Calculated properties

## ordered GeS₁.₅Te₀.₂₅Se₀.₂₅, sheet
PET-OMat-S (machine-learned potential) results
mixing energy relative to isostructural Ge₂S₃Se and Ge₂S₃Te sheets: 1.120 meV per atom